{"formula": "a-HfO2 (6.7 F/nm²)", "case": "surface Hf atom (bonded to 6 O, and to Cl of the adsorbate; 3.9 Å below the adsorbate-free surface's top heavy atom) beside intact adsorbed TiCl4, coverage 0.84 per nm²", "xc": "HSE06 ΔSCF on r2SCAN+rVV10 geometries", "remark": "its lab check passed, but had no case like this; one small patch, and a learned potential made the glass; the surface is metastable, as it has a lower form; a bond of the surface opens; less sure for a transition metal in a compound", "Hf 4f7/2 chemical shift referenced to the substrate's own Hf 4f7/2 line [eV]": 0.56}